## tetragonal HfN5Zr4 [No. 87]
DFT-PBEsol results
lowest optical phonon at the zone centre (negative if imaginary): 139.0 cm⁻¹

## gallium-I, Cd on a lattice site, substituted fraction x = 1/32
DFT-PBEsol results
density of states within about 0.4 eV of the Fermi level: 0.225 states/eV per atom

## S3SeVW, freestanding sheet
DFT-PBEsol results
formation energy: -0.85 eV per atom

## rhombohedral CrGe2Te6W [No. 146], freestanding sheet, layer count 2
PBE+D3(BJ) results
work function: 4.70 eV

## rhombohedral In2SeTe [No. 160], freestanding sheet, layer count 1
rev-vdW-DF2 results
remark: doubtful
electron affinity: 4.38 eV

## zirconium titanate, (100) surface slab, ≈10-Å-thick layer
DFT-HSE06 results
ionization potential: 7.38 eV

## monoclinic CdMgO4Zn2 [No. 8], Cu at the Zn position (site 2 of 2), substituted fraction x = 1/8
DFT-PBE results
substitution energy: 2.41 eV

## α-SnO [P4/nmm], sheet, 2 layers
PBE+D3 results
calculated smallest direct gap: 2.253 eV
lab value: bulk SnO (P4/nmm): smallest direct gap 2.27 eV

## ZrSnS2Se2 [P2/m], Cl substituting for Se, under +3% of biaxial strain in the (100) plane (on the ordered crystal's own axes), 25% Cl
DFT (LDA) results
density of states within about 0.4 eV of the Fermi level: 0.215 states/eV per atom

## tetragonal silicon disulfide, neutral vacant Si site, Si-rich limit, 30-atom supercell
DFT-PBE results
formation energy: 4.13 eV

## thortveitite (Sc2Si2O7) [C2/m]
LAK results
remark: doubtful: it includes the strain energy of another functional's geometry
formation energy: -3.49 eV per atom

## tetragonal Pb3S4Sn [No. 123], Bi at the S position (next to 2 Pb and 4 Sn), 6.25% Bi-doped
DFT-r2SCAN results
lattice constant a: 4.210 Å
lattice constant c: 11.98 Å
mean distance from the doped site to its 6 nearest neighbours: 3.086 Å
change in volume per atom: 1.299 %

## tetragonal hafnium silicon telluride [No. 129]
optB88-vdW results
density of states within about 0.4 eV of the Fermi level: 0.232 states/eV per atom

## tetragonal CuP2Sc [No. 129]
DFT-PBE results
remark: without LO-TO splitting
highest zone-center phonon frequency: 317 cm⁻¹

## SiO2 [Cc], (010) surface, 8.8 Å film
DFT-PBE results
electron affinity: 4.99 eV
lab value: SiO2 (amorphous): electron affinity 0.9 eV (300 K, approximate)

## Hf3NbN4 [C2/m], (100) surface, 10.4 Å film
PET-OMAD-S (machine-learned potential) results
surface energy: 2.45 J/m²

## (110)-oriented zirconium nickel tin half-Heusler surface, 10.7 Å thin film
DFT (LDA) results
work function: 4.31 eV

## orthorhombic CHf3N2 [No. 71]
DFT (LDA) results
remark: doubtful: it includes the strain energy of another functional's geometry
energy of mixing from HfN and HfC in the Fm-3m structure: -52.53 meV/atom

## (100)-oriented tetragonal MgO2Pb surface [No. 129], 6.4 Å thin film
DFT-PBE results
ionization potential: 5.49 eV

## (110)-oriented chalcopyrite copper indium sulfide surface, 3.9 Å thin film
DFT-PBE results
surface energy: 0.32 J/m²

## (001)-oriented C54 titanium disilicide surface, 8.5 Å thin film
DFT-PBEsol results
mean distance to the nearest neighbour: 2.500 Å
distance between the film's outermost nuclei: 6.391 Å
shortest distance between two atoms: 2.476 Å

## monoclinic Al2Hf2NiTi3Zr [No. 6]
DFT-PBEsol results
volume: 17.6 Å³ per atom

## 6H-silicon carbide, N at the C position (site 3 of 3), substituted fraction x = 1/24
DFT (LDA) results
remark: doubtful: it includes the strain energy of another functional's geometry
substitution energy: -0.93 eV

## 2H-tungsten ditelluride, freestanding sheet, layer count 4
optB88-vdW results
ionization potential: 4.88 eV